DFT results

Cu3Au-type Cu$_{3}$Pt, Cd-on-Cu substitution, 1/24 substitution
functional: r2SCAN+rVV10
substitutional energy: -0.04 eV

monoclinic As$_{3}$GaIn$_{4}$N$_{2}$ (space group C2/m, #12)
functional: DFT (r2SCAN)
volume per atom: 18.6 Å³ per atom

hexagonal CSb$_{3}$Zr$_{5}$ (space group P6$_{3}$/mcm, #193), neutral vacant Zr site (17-fold site), 36-atom simulation cell, with respect to the elemental phases
functional: SevenNet-l3i5 (machine-learned potential)
formation enthalpy: 2.88 eV

rhombohedral Sb$_{3}$Se$_{4}$ (space group R$\bar{3}$m, #166), Br-on-Se substitution (3-fold site), 1/16 substitution
functional: HSE06+D3(BJ)
DOS within ~0.4 eV of E$_{F}$: 0.343 states/eV per atom